First-principles data

HSE06 predicts that BiGaS3 (P21/m) has a theoretical least direct gap of 2.44 eV and a theoretical band gap with spin-orbit coupling of 1.81 eV.